MACE-MPA-0+D3(BJ) (machine-learned potential) gives B_Si (site 3 of 5) in SnSi5C6 [Cm] (site fraction 1/10) a substitutional energy of 1.64 eV. MACE-MPA-0 (machine-learned potential) gives La_Sr (10-fold site) in Sr4As2O [I4/mmm] (site fraction 1/20) a substitutional energy of 0.06 eV. revTPSS gives Se_As (site 3 of 5) in In4GaAs5 [R3m] (site fraction 1/20) (remark: doubtful: it includes the strain energy of another functional's geometry) a substitutional energy of -0.06 eV. LDA gives Bi_La in KLaTi2O6 [Amm2] (site fraction 1/4) (remark: doubtful: it includes the strain energy of another functional's geometry) a substitutional energy of 6.62 eV.